When Bi3SbS6 in Pmc21 is calculated with HSE06 hybrid DFT, the calculated band gap is 1.87 eV.
In the lab, As4S4 (realgar, P21/c) shows a band gap of 2.5 eV. When As4S4 in No. 15 is calculated with evGW0, the calculated band gap is 3.12 eV.